First-principles data

BaPAs (space group P21/m) by r2SCAN => mean distance from the P site to its 2 nearest neighbours 2.313 Å
CsH2P (space group Cm) by r2SCAN => mean distance from the P site to its 2 nearest neighbours 1.431 Å